AsP4TaO10 [Pc]
functional: PBE
mean electron effective mass: 1.60 electron masses

HgZnS2 [P-4m2]
functional: PBEsol
mean electron effective mass: 0.07 electron masses

PbHgSSe [P3m1]
functional: AM05
mean electron effective mass: 0.10 electron masses

Ga3InSe4 [Cm], (100) biaxial strain, ε = -0.8%
functional: optB88-vdW
mean electron effective mass: 0.11 electron masses

Ge2SSe [P21/c]
functional: rVV10
mean electron effective mass: 0.31 electron masses

Al2ScY3N6 [Pmmm]
functional: PBEsol
mean electron effective mass: 0.20 electron masses

AlGa2InO6 [R3]
functional: PBEsol
mean electron effective mass: 0.25 electron masses

AlScLu2O6 [I4/m], P = 4 GPa
functional: PBEsol
mean electron effective mass: 0.90 electron masses

SbTaO4 [Cmmm]
functional: PBE
mean electron effective mass: 0.46 electron masses

Sn3GeS8, ultrathin sheet
functional: PBEsol+D3(BJ)
mean electron effective mass: 0.38 electron masses

ZnCdTe2 [P3m1]
functional: revPBE
mean electron effective mass: 0.07 electron masses

rock-salt AgCl [Fm-3m], at 2 GPa
functional: r2SCAN+D3(BJ)
mean electron effective mass: 0.28 electron masses
lab value: AgCl (Fm-3m) at ambient pressure: electron mass 0.43 m_e (polaron mass, cyclotron resonance)

Pb2TiHfO6 [Pmm2]
functional: optB88-vdW
remark: doubtful
mean electron effective mass: 1.06 electron masses

Na3H6TaO7 [R3], (0001) biaxial strain, ε = +2.4%
functional: PBE
mean electron effective mass: 0.55 electron masses

MgSiAs2 [Pna21]
functional: WC
mean electron effective mass: 0.37 electron masses

MoWO6 [P4/n], (001) biaxial strain, ε = +1%
functional: TPSS
remark: doubtful: the gap is so narrow that the bands may be inverted
mean electron effective mass: 0.22 electron masses